First-principles data

The band of the Mg-O stretch of OH2 bonded to Mg (one mode per cell) at the reacting site before the step Mg-O-H* + HfCl4 → Mg-O-HfCl3* + HCl (earlier: MgCp2 binds at O-H and loses Cp as CpH, then H2O replaces the grafted group's Cp with OH, releasing CpH) on hydroxylated (101) face of α-cristobalite SiO2 with 4.9 OH nm⁻² present as single silanols (1.6 nm² surface cell) was studied in r²SCAN+rVV10 (remark: not checked against measurements; other bonds also changed, which the equation doesn't show; less sure, as it couples to atoms that were held), where its absolute IR intensity A per cell (E-field perpendicular to the surface) equals 29 km/mol.

Within PBEsol, the band of the As-H stretch of AsH2 bonded to Ge (one mode per cell) at the reacting site after the step AsH3(g) → AsH2* + H* (at two bonded surface atoms (bare Ge and bare Ge)) on otherwise H-saturated Si(110) surface (1.3 nm² surface cell) (remark: not checked against measurements; the product may have lower forms) is found to have an absolute IR intensity A per cell (E-field perpendicular to the surface) of 0.1 km/mol.